Calculated properties

We ran PBEsol on CsCl-type NpAs (Pm-3m, no. 221) and found that its density of electronic states g(E) within roughly 0.4 eV on either side of the Fermi level is 2.421 states/eV per atom, its spin polarization around the Fermi energy is 90.17 %, its arithmetic mean of the Voigt and Reuss shear moduli is 28.99 GPa, its VRH Young's modulus is 79.68 GPa, its elastic modulus C11 is 155.3 GPa and its elastic modulus C12 is 80.91 GPa.
When a neutral Fe-on-Co antisite in B2 CoFe (Pm-3m) (32-atom cell) is calculated with r2SCAN, the density of electronic states g(E) within roughly 0.4 eV on either side of the Fermi level is 0.382 states/eV per atom, the spin polarization around the Fermi energy is -28.57 %, the net magnetic moment of the simulation cell (spin only) is 76.59 μ_B and the largest atomic spin magnetic moment is 3.012 μ_B.
We ran HSE06 on intermetallic Sc₄PtAu₂Zn (R-3m, no. 166) and found that its density of electronic states g(E) within roughly 0.2 eV on either side of the Fermi level is 0.462 states/eV per atom.
When intermetallic Nb₆Ru₇ (R-3m, no. 166) is calculated with SevenNet-l3i5 (machine-learned potential), the elastic modulus C11 is 241.2 GPa, the elastic modulus C12 is 238.8 GPa, the elastic modulus C13 is 187.0 GPa, the elastic modulus C33 is 280.0 GPa and the elastic modulus C44 is -8.21 GPa.
We ran HSE06 on ScOF (Fddd, no. 70) and found that its theoretical largest gap near EF is 6.651 eV and its theoretical occupied-unoccupied gap is 6.651 eV.
We ran PBEsol on a neutral K vacancy (VK) (14-fold site) in K₃Cu₃P₂ (potassium copper phosphide) (R-3m, no. 166) (supercell size: 32 atoms, reference: pure elements) and found that its formation energy E_f is 1.66 eV.
When intermetallic Co₅InRhNi (Pm, no. 6) is calculated with HSE12s, the net spin moment is 1.49 μB per atom.
When MgRhSi₂ (magnesium rhodium silicide) (Cmcm, no. 63) is calculated with PBEsol, the θD^el is 454.5 K.
We ran HSE06 on neutral antisite Zr on the Ba sublattice (ZrBa) in Ba₂ZrRuO₆ (barium zirconium ruthenium oxide) (Fm-3m, no. 225) (supercell size: 30 atoms, reference: pure elements) (remark: doubtful: it includes the strain energy of another functional's geometry) and found that its formation energy E_f is 0.05 eV.
We ran PBEsol on LaFeSi (lanthanum iron silicide) (P4/nmm, no. 129) and found that its atomic volume is 19.2 Å^3/atom.
We ran r2SCAN on Pb substituting for In (6-fold site) in CsIn3 (F222) (1 in 18) and found that its substitution energy E_sub is 0.40 eV.
When W at the Zr position (WZr) in intermetallic Zr₂Al₃ (Fdd2, no. 43) (site fraction 1/12) is calculated with HSE06, the density of electronic states g(E) within roughly 0.4 eV on either side of the Fermi level is 0.326 states/eV per atom.
When Gd at the Ti position (GdTi) (3-fold site) in Ti₈C₅ (titanium carbide) (R-3m, no. 166) (site fraction 1/16) is calculated with r2SCAN, the density of electronic states g(E) within roughly 0.4 eV on either side of the Fermi level is 0.515 states/eV per atom, the spin polarization around the Fermi energy is -2.05 %, the net magnetic moment of the simulation cell (spin only) is 7.608 μ_B and the largest atomic spin magnetic moment is 7.055 μ_B.
We ran r2SCAN on intermetallic LaHf₂Ir₂ (100) (I4/mmm, no. 139) (film 6.7 angstroms in thickness) and found that its electron work function is 3.72 eV.
We ran optB86b-vdW+U on Bi substituting for Cu in Cu2O (Pn-3m) (1 in 16) (remark: doubtful: the moment doesn't fit the electron count, so bands are partly filled on this k-mesh) and found that its theoretical largest gap near EF is 0.393 eV and its theoretical occupied-unoccupied gap is 0.000 eV. As measured, undoped Cu2O (Pn-3m) has a band gap of 2.17 eV (yellow exciton series).
We ran GAM on clinopyroxene CoGeO₃ (001) (film 7.4 angstroms in thickness) and found that its net spin moment is 0.60 μB per atom.
We ran SOGGA on Cu at the Mg position (CuMg) in intermetallic MgIn₈ (I4/mmm, no. 139) (site fraction 1/4) and found that its density of electronic states g(E) within roughly 0.4 eV on either side of the Fermi level is 0.455 states/eV per atom.
When a neutral Si vacancy (site 2 of 9) in SnSi3 (Pm) (24-atom cell) is calculated with GAM, the density of electronic states g(E) within roughly 0.4 eV on either side of the Fermi level is 0.188 states/eV per atom.
When Ca3Zn2Ge4 (C2/m) is calculated with optB88-vdW, the theoretical band-gap energy is 0.00 eV.
We ran HISS on neutral antisite Cu on the As sublattice (CuAs) in Pd₂CuAs (palladium copper arsenide) (Fm-3m, no. 225) (32 atoms per supercell) and found that its density of electronic states g(E) within roughly 0.4 eV on either side of the Fermi level is 0.296 states/eV per atom.
We ran r2SCAN on Ga at the Zn position (GaZn) (site 3 of 3) in intermetallic Zn₁₂In (I4/mmm, no. 139) (dopant: Ga, 4.17%) (remark: doubtful: the cells may differ in a second way, such as a distortion that only some of them made, so their differences needn't come from the stated change) and found that its lattice constant c is 5.213 Å and its mean dopant–neighbour distance over the 10 closest atoms is 2.807 Å.
We ran LDA on intermetallic V₃Ru₅ (100) (Pbam, no. 55) (film 13.0 angstroms in thickness) and found that its electron work function is 4.50 eV.
When Au at the Ag position (AuAg) in AgAlO₂ (silver aluminum oxide) (P6₃/mmc, no. 194) (site fraction 1/8) is calculated with r2SCAN+rVV10, the substitution energy E_sub is 0.19 eV.
We ran HSE06 on the (100) surface of NpPd2Si2 (I4/mmm) (4.0 Å film) (remark: not the ground state) and found that its density of electronic states g(E) within roughly 0.2 eV on either side of the Fermi level is 0.533 states/eV per atom, its spin polarization around the Fermi energy is 4.02 % and its largest atomic spin magnetic moment is 3.766 μ_B.